DFT results

SrGeSe2 (Pmc2_1) by r2SCAN+rVV10 → volumetric mass density 5.11 g cm⁻³, decomposition energy (negative if stable) 43 meV atom⁻¹, cohesive energy of the solid 4.14 eV per atom
RhAsSe (P2_13) by r2SCAN → volumetric mass density 8.02 g cm⁻³, decomposition energy (negative if stable) 10 meV atom⁻¹, cohesive energy of the solid 4.28 eV per atom [lab value: RhAsSe (pyrite-type derivative): density = 8.16 g/cm³ (298 K, X-ray density)]